{"compound": "amorphous InGaZnO₄", "system": "O atom (bonded to 1 In, 1 Ga and 1 Zn; 3.03 Å from the defect) at an O vacancy holding one H (charge +1; as H on metal; the missing O was bonded to 3 In and 1 Zn; nearest metals In at 2.1 Å, In at 2.3 Å, In at 2.4 Å, Zn at 2.4 Å and Zn at 3.0 Å)", "method": "LAK on r2SCAN geometries", "remark": "such values missed their lab check; a learned potential made the glass", "¹⁷O C_Q [MHz]": -3.93}